formula  symmetry  system  functional  remark  result
ZrO$_{2}$ (polar orthorhombic, No. 29) doped with Y and Ta on 6.25% and 6.25% of the cation sites respectively  -  (001) film, biaxial strain ε = +2%, one quasi-random cation arrangement in a Zr$_{28}$Y$_{2}$Ta$_{2}$O$_{64}$ cell  HSE06 on r2SCAN+rVV10 geometries  not checked against measurements  calculated band gap (counting any defect levels) 5.29 eV
tetragonal Ti$_{2}$N  P4$_{2}$/mnm, #136  vacancy-assisted nickel migration, substitutional on the Ti site, paired with V_Ti  RPBE on r2SCAN geometries  not checked against measurements; activation energies built on it missed their lab check  migration barrier (in all three dimensions) 2.20 eV; top of the highest hop in which the guest moves (above the lowest guest-vacancy pair) 1.21 eV
precursor complex for gas-phase formation of MoO(OH)$_{2}$Cl$_{2}$ by addition of MoO$_{2}$Cl$_{2}$ and H$_{2}$O  -  spin-zero state  PBE0-D3(BJ)//ωB97X-D3(BJ)  not checked against measurements  enthalpy at 298 K relative to the separated reactants -30.9 kJ/mol
wurtzite BeO  -  point defect Si$_{Be}$, [defect] = 1×10²⁰ cm⁻³, q = +2, ignoring scattering from mobile carriers  r2SCAN + T-matrix and Boltzmann transport  this method missed its lab check on dopants that give free carriers; the defect's scattering is probably a little low  mean phonon-defect scattering rate (3 THz) 0.41 ns⁻¹; mean phonon-defect scattering rate (4 THz) 1.6 ns⁻¹; mean phonon-defect scattering rate (6 THz) 12 ns⁻¹; mean phonon-defect scattering rate (8 THz) 67 ns⁻¹; mean phonon-defect scattering rate (12 THz) 88 ns⁻¹; mean phonon-defect scattering rate (16 THz) 170 ns⁻¹
pseudomorphic Al film on W(100)  -  -  PBEsol  the same calculation in r2SCAN+rVV10 missed its lab check on wetting  energy per atom to add monolayer 1 from the unstrained bulk metal (negative if it wets) -1.86 eV; energy per atom to add monolayer 2 from the unstrained bulk metal 0.10 eV; energy per atom to add monolayer 3 from the unstrained bulk metal -0.23 eV; change in surface energy from the first monolayer, against the bulk metal -2.99 J/m²; binding energy per atom of the first monolayer against free atoms (positive if bound) 5.67 eV; energy per atom to bury the first monolayer under the substrate's top layer 2.41 eV
clean TiN(100) surface  -  MoCl5 adsorbed on a full inhibitor layer of aniline (bound by aniline → C6H6N* + ½ H2; 4.5 per nm²), supercell area of 1.78 nm²  optB88-vdW//r2SCAN+rVV10  not checked against measurements; it binds more strongly between the inhibitors; its electronic state is in doubt; the adsorbed precursor is ionized, so this holds only at about one per cell  molecular adsorption energy (negative if bound) -1.17 eV
gas-phase bond cleavage in WF$_{5}$(SH)⁻ yielding WF$_{4}$(SH) + F⁻  -  -  ωB97M-V//ωB97X-D3(BJ)  not checked against measurements  dissociation energy at 0 K 4.15 eV
clean RuAl(110) surface  -  surface Ru atom (bonded to 6 Al and 4 Ru, and to O and C of the adsorbate; 0.1 Å above the adsorbate-free surface's top heavy atom; one of 2 alike) beside reacted Cr(CO)6 (split into C5CrO5 (on Al and Ru) and CO (on Al and Ru)), 1.00 nm⁻² coverage  r2SCAN on r2SCAN+rVV10 geometries  other products may be lower  Bader charge of Ru (ground state) -1.43 e; Bader charge of Ru (with the core hole, counting its charge) -1.32 e
amorphous In-Ga-O with In:Ga = 1:1  -  O atom (bonded to 3 Ga; 2.90 Å from the defect) at an O vacancy (charge 0; the missing O was bonded to 1 In and 2 Ga; nearest metals Ga at 1.7 Å, Ga at 1.7 Å, In at 2.5 Å, In at 2.9 Å and Ga at 3.2 Å)  r2SCAN  such values missed their lab check; a learned potential made the glass  quadrupole coupling C_Q of ¹⁷O 5.77 MHz; field-gradient asymmetry η 0.27
Si  -  Ga$_{Si}$–V$_{Si}$ pair, charge -1, spin 1, about C3v symmetry, nucleus: Si with 3 Si at 2.37 Å, with the most spin, mean of 3 alike  HSE06  -  net spin on the atom (in its Voronoi cell) 0.390 electrons; net s spin on the atom (in its PAW sphere) 0.051 electrons; net p spin on the atom (in its PAW sphere) 0.121 electrons
*MoN(CO) → *MoN + *CO on β-Mo$_{2}$N(001) (Mo/N-terminated)  -  -  RPBE//rev-vdW-DF2  this method puts whole depositions too far uphill  reaction energy (each species adsorbed separately) 0.30 eV
monoclinic HfO2  P21/c  interstitial Ti, charge +1, spin 1/2, about Ci symmetry, nucleus: Hf with 7 O at 2.05 to 2.24 Å, 2.96 Å from the atom with the most spin, mean of 2 alike  HSE06  hardly checked against measurements for such a metal; the isotropic part lacks core polarization  principal ¹⁷⁷Hf hyperfine value (smallest in size) -4.94 MHz; principal ¹⁷⁷Hf hyperfine value (middle in size) -7.61 MHz; principal ¹⁷⁷Hf hyperfine value (largest in size) -9.65 MHz
amorphous In-Ga-Zn oxide (In:Ga:Zn = 3:1:2)  -  In atom (neighbours O at 2.13, 2.17, 2.20, 2.20, 2.26 and 2.27 Å; nearest metal Zn at 3.18 Å; 4.9 Å from the defect) at an O vacancy holding one H (charge 0; as H on metal; the missing O was bonded to 3 In; nearest metals In at 2.0 Å, In at 2.2 Å, In at 2.4 Å, Zn at 3.4 Å and Zn at 3.5 Å)  r2SCAN  a learned potential made the glass; it may ionize in a larger cell; this form is never the stable one in HSE06  net s spin on the atom (in its PAW sphere) 0.003 electrons; net p spin on the atom (in its PAW sphere) 0.000 electrons; net d spin on the atom (in its PAW sphere) 0.000 electrons
aqueous cleavage of the Ge-O bond of Ge(OH)3-OSiH3 (a cluster model of SiGe's oxide) by H2O2 (keeping its O-O bond)  -  3 additional explicit waters, etchant concentration 1 mol/L, associative mechanism, alternative to the lowest-energy path located  LC-ωPBE-D3(BJ)/SMD//B3LYP-D4  this method missed its lab check  Gibbs energy barrier at 25 °C (largest rise from the reactants or any minimum reached first) 76.8 kJ/mol
polar Pca2₁ HfO$_{2}$ containing Sr on 3.12% of cation sites together with compensating O-site vacancies on 1.56% of O sites  -  (001) film, biaxial strain ε = -3%, one quasi-random cation arrangement in a Hf$_{31}$SrO$_{63}$ cell  r2SCAN  not checked against measurements  lattice constant a 5.101 Å; lattice constant b 4.884 Å; lattice constant c 5.185 Å
gas-phase dissociative ionization e⁻ + Ge(vinyl)2 → Ge(vinyl) + C2H3⁺ + 2 e⁻  -  -  PBE0-D3(BJ)//ωB97X-D3(BJ)  not checked against measurements  thermochemical threshold energy at 0 K 11.85 eV
a-Si$_{3}$N$_{4}$ slab terminated by NH$_{2}$ (4.3 nm⁻²) and NH (4.3 nm⁻²)  -  reaction [C5H8O2]H* + RuO4 → [C5H8O2]ORuO2(OH)* at a full inhibitor layer of pivalic acid (bound by tBuCOOH + NH2* → C5H9O2* + NH3; 3.4 per nm²), supercell area of 1.16 nm²  rev-vdW-DF2//r2SCAN+rVV10  not checked against measurements; its edge-sharing tetrahedra may be unusually reactive; one patch of a glass that a learned potential made; the slab has a lower form  reaction energy (from the separated reactants to the adsorbed products) -0.70 eV
gas-phase reaction SiMe3(OMe) → SiMe2(OMe) + Me  -  -  a collision-limit estimate on r2SCAN-D4//PBE0-D3(BJ)  not checked against measurements  log10 of an upper bound on the high-pressure rate constant in s⁻¹ (200 °C) -20.8; log10 of an upper bound on the high-pressure rate constant in s⁻¹ (300 °C) -13.9; log10 of an upper bound on the high-pressure rate constant in s⁻¹ (400 °C) -9.0
orthorhombic (Pca2_1) ZrO$_{2}$(001) ferroelectric capacitor with Ru(0001) electrodes at zero bias  -  thickness 8 cation layers, hcp-Ru strained to the film's in-plane lattice, single domain, abrupt interfaces, cubic fluorite as the polarization reference  PBEsol on r2SCAN+rVV10 geometries  not checked against measurements; the electrode is strained by up to 5.5%  out-of-plane electric field in the film (negative if it opposes the polarization) 1.0 MV/cm
SiI4 adsorbed on bare α-Al2O3(0001)  -  coverage 0.73 per nm², intact  r2SCAN+rVV10  at best metastable, as a reacted form is lower in r2SCAN+rVV10  shortest bond from adsorbate I to surface Al 2.98 Å; largest change in I-Si bond length on adsorption 0.016 Å
gas-phase reaction La(vinyl)Cl2 → LaCl2 + vinyl  -  -  CCSD(T)//PBE0-D3(BJ)  not checked against measurements  bond dissociation enthalpy at 298 K 335.0 kJ/mol
amorphous InGaZnO$_{4}$  -  In atom (bonded to 6 O; 3.71 Å from the defect) at interstitial H (charge +1; as a hydroxyl; nearest metals In at 2.5 Å, In at 2.7 Å, Ga at 2.7 Å, Ga at 2.9 Å and In at 3.1 Å)  HSE06 on r2SCAN geometries  such values missed their lab check, which had only other elements; a learned potential made the glass  quadrupole coupling C_Q of ¹¹⁵In 228 MHz
the reaction SiH2OCH(CH2N(CH3)2)(CH3)* → SiHOCH(CH2N(CH3)2)(CH3)* + H* on Ni/Si-terminated NiSi(010) (axes b < a < c)  -  -  harmonic transition-state theory on RPBE//rev-vdW-DF2  further bonds break past the saddle  log10 of the forward rate constant in s⁻¹ (200 °C) 11.5; log10 of the forward rate constant in s⁻¹ (300 °C) 11.9; log10 of the forward rate constant in s⁻¹ (400 °C) 12.1; log10 of the backward rate constant in s⁻¹ (300 °C, per site at unit coverages) 6.6
an isolated pair of neutral B and Ne atoms  -  lowest electronic state found, spin-unrestricted  scalar-relativistic r2SCAN  -  net number of unpaired spins (1.2 Å apart) 1; net number of unpaired spins (1.3 Å apart) 1; net number of unpaired spins (1.4 Å apart) 1; net number of unpaired spins (1.5 Å apart) 1; net number of unpaired spins (1.6 Å apart) 1; net number of unpaired spins (1.8 Å apart) 1